With r2SCAN, we obtain for hexagonal ScPtGe (space group P6<sub>3</sub>mc) a calculated band gap in the presence of spin-orbit coupling of 0.00 eV. With r2SCAN, we obtain for La2PdCu3Zn4 (space group P-4m2) a mean atomic volume of 18 Å3/atom. Calculations on triclinic TaTeCl<sub>9</sub> (space group P-1) with r2SCAN+rVV10 yield a compression modulus of 13 GPa. Calculations on monoclinic InF<sub>2</sub> (space group C2/m) with r2SCAN yield an E<sub>hull</sub> of 0.0 meV atom⁻¹, an atomisation energy per atom of 3.89 eV atom⁻¹ and a mass density of 5.71 g/cm³. Measurements on InF2 (phase not stated) find a density of 6.1 g/cm³. Calculations on orthorhombic BaInSn<sub>3</sub> (space group Cmcm) with r2SCAN yield a distance between the nearest indium and tin atoms of 2.87 Å and a distance between the nearest barium and tin atoms of 3.79 Å. Calculations on monoclinic InRhCl<sub>6</sub> (space group C2) with r2SCAN+rVV10 shifted to the HSE06 gap yield a refractive index in the long-wavelength limit of 2.00, an electronic dielectric constant of 4.00, an index of refraction at 589 nm of 2.07, a long-wavelength birefringence of 0.066, a Δn(589 nm) of 0.078 and a ν<sub>d</sub> of 21. Calculations on trigonal Sr<sub>3</sub>FeSn<sub>2</sub>O<sub>9</sub> (space group P-3m1) with r2SCAN+U yield a Fe atomic magnetic moment μ(Fe) of 3.58 μ_B. With r2SCAN shifted to the HSE06 gap, we obtain for RaMnS3 (space group P63/mmc) a calculated optical absorption onset relative to E<sub>g</sub> of 0.51 eV, an E<sub>onset</sub> (direct absorption, α = 10/μm) of 1.89 eV, an α<sub>dir</sub>(589 nm) of 16 per μm and an ideal solar cell efficiency for a 0.5 μm thick absorber with direct absorption only of 17.7 %. With r2SCAN, we obtain for tetragonal Ba<sub>2</sub>MgPd<sub>4</sub>Ga<sub>3</sub> (space group P-4m2) a R(450 nm) of 44 %, a R(550 nm) of 63 %, a R(633 nm) of 65 % and a R(650 nm) of 66 %. Calculations on monoclinic Al<sub>2</sub>TiCl<sub>8</sub> (space group P2<sub>1</sub>/c) with HSE06 yield a calculated direct gap E<sub>g</sub>^dir of 3.17 eV. Calculations on K2MnHf2Se6 (space group C2/m) with r2SCAN+rVV10 yield an avg. Bader charge (K) of 0.81 e, an avg. Bader charge (Mn) of 1.20 e, an avg. Bader charge (Hf) of 2.13 e and an avg. Bader charge (Se) of -1.18 e. Calculations on HfWAl6 (space group P4/mmm) with r2SCAN yield a ρλ product along the least favorable axis of 33.9 ×10⁻¹⁶ Ω m². With r2SCAN, we obtain for tetragonal Ta<sub>4</sub>WMn (space group P4/mmm) a compression modulus of 234 GPa. Calculations on monoclinic C<sub>6</sub>H<sub>6</sub>NO<sub>6</sub>PZn (space group P2<sub>1</sub>/m) with r2SCAN+rVV10 yield a distance between the nearest hydrogen and oxygen atoms of 0.98 Å, a distance between the nearest hydrogen and carbon atoms of 1.08 Å, a distance between the nearest carbon and oxygen atoms of 1.23 Å, a distance between the nearest nitrogen and carbon atoms of 1.34 Å, a minimum C–C interatomic distance of 1.38 Å and a distance between the nearest phosphorus and oxygen atoms of 1.52 Å. Calculations on rhombohedral Mn<sub>2</sub>GaC (space group R-3m) with r2SCAN yield a distance between the nearest manganese and carbon atoms of 1.98 Å and a distance between the nearest manganese and gallium atoms of 2.67 Å. With r2SCAN+U, we obtain for triclinic Li<sub>2</sub>Mn<sub>3</sub>O<sub>7</sub> (space group P-1) a distance between the nearest manganese and oxygen atoms of 1.82 Å and a distance between the nearest lithium and oxygen atoms of 1.93 Å. Calculations on orthorhombic BaCu<sub>3</sub>Ga<sub>2</sub> (space group Cmcm) with r2SCAN yield a calculated band gap of 0.0 eV. With r2SCAN+U, we obtain for trigonal KLiPuCl<sub>6</sub> (space group P-31c) a calculated band gap of 1.6 eV. Calculations on Ti2S (space group Pnnm) with r2SCAN yield a CIELAB lightness of 78, an a* of 1, a b* of 2 and a colour coordinate C* (CIELAB) of 2. Calculations on monoclinic USr2Na2Se6 (space group C2/m) with HSE06 yield a calculated direct gap E<sub>g</sub>^dir of 1.92 eV, a calculated band gap in the presence of spin-orbit coupling of 1.64 eV and a calculated direct gap E<sub>g</sub>,dir with spin-orbit coupling included of 1.71 eV. Calculations on orthorhombic Sc<sub>6</sub>Ga<sub>2</sub>Sn (space group Immm) with r2SCAN yield a minimum Ga–Ga interatomic distance of 2.46 Å, a distance between the nearest scandium and gallium atoms of 2.69 Å and a distance between the nearest scandium and tin atoms of 3.03 Å. Calculations on Ba5AuZn4 (space group P4/mmm) with r2SCAN yield a Ba 5d projected DOS at the Fermi level (states/eV per Ba atom) of 1.07, an Au 5d projected DOS at the Fermi level (states/eV per Au atom) of 0.066 and a Zn 3d projected DOS at the Fermi level (states/eV per Zn atom) of 0.006. Calculations on MnGa2Te3S (space group P1) with r2SCAN+rVV10 yield a total magnetic moment per atom of 0.0 μ_B/atom. With r2SCAN+U, we obtain for Co3Mn3V2O16 (space group P1) an electron occupation of the 2p subshell per oxygen atom of 4.8 and an occupied O 2p band centre relative to the VBM of -3.17 eV. Calculations on orthorhombic LaCrGeO<sub>5</sub> (space group Pbam) with r2SCAN+U yield a CBM effective mass of 1.20 m_0. Calculations on Mg2Pt3Ga5 (space group Cmc21) with r2SCAN yield a mean atomic volume of 17 Å3/atom. Calculations on B2 TiIr with r2SCAN yield a CIELAB lightness of 75, an a* of -2, a b* of 0.00 and a colour coordinate C* (CIELAB) of 2. With r2SCAN, we obtain for tetragonal TiCo<sub>4</sub>Ga<sub>3</sub> (space group I4/mmm) an avg. Bader charge (Ti) of 1.37 e, an avg. Bader charge (Co) of -0.48 e and an avg. Bader charge (Ga) of 0.19 e. Calculations on KTlGeSe2S (space group C2/m) with r2SCAN+rVV10 yield a ratio of bulk modulus to shear modulus of 2.11, a longitudinal speed of sound of 2.59 km/s, a S-wave velocity V<sub>S</sub> of 1.39 km/s, a Debye velocity of 1.56 km/s, a θ<sub>Debye</sub> of 151 K and a minimum lattice thermal conductivity κ<sub>min</sub> of 0.32 W m-1 K-1. With r2SCAN+rVV10, we obtain for monoclinic Pu5NaBr12 (space group C2/m) a Pu 6d projected DOS at the Fermi level (states/eV per Pu atom) of 0.054, a Pu 5f projected DOS at the Fermi level (states/eV per Pu atom) of 2.22 and a Br 4p projected DOS at the Fermi level (states/eV per Br atom) of 0.027. Calculations on Ba2AlF7 (space group C2/c) with HSE06 yield a calculated direct gap E<sub>g</sub>^dir of 8.83 eV and a calculated band gap in the presence of spin-orbit coupling of 8.82 eV. Calculations on orthorhombic Sr<sub>7</sub>SnP<sub>6</sub> (space group Ibam) with r2SCAN+rVV10 shifted to the HSE06 gap yield a calculated optical absorption onset relative to E<sub>g</sub> of 0.27 eV, an E<sub>onset</sub> (direct absorption, α = 10/μm) of 2.55 eV, an α<sub>dir</sub>(589 nm) of 2.5 per μm and an ideal solar cell efficiency for a 0.5 μm thick absorber with direct absorption only of 21.7 %.